Calculated properties

[PBEsol] Ti2AlN (space group P63/mmc), Li substituting for Ti, 1 in 16: electronic DOS in a window of about ±0.4 eV centered on the Fermi energy = 0.426 states/eV per atom
[r²SCAN] Rh7Mg4As6 (space group Im-3m, cubic), neutral point defect Mg_As, 34-atom cell: electronic DOS in a window of about ±0.4 eV centered on the Fermi energy = 0.289 states/eV per atom
[N12] Ni2Pt3Y (space group P6/mmm, hexagonal), neutral point defect H_i, 36-atom cell: electronic DOS in a window of about ±0.4 eV centered on the Fermi energy = 0.874 states/eV per atom
[PBEsol] ordered Hf0.5Zr1.5N (space group Cmmm, orthorhombic), neutral point defect H_i, 24-atom cell: electronic DOS in a window of about ±0.4 eV centered on the Fermi energy = 0.438 states/eV per atom